DFT-r2SCAN gives hexagonal BaSrFe₂O₆ (space group #186) a formation energy per atom of -2.23 eV per atom.
r2SCAN+rVV10 gives trigonal BaCd₂Sb₂ (space group #164) a formation energy per atom of -0.68 eV per atom.